Calculated properties

- K3LiNp2Se6 [C2/m]: r2SCAN+rVV10 magnitude of ms(Np) with SOC 2.88 Bohr magnetons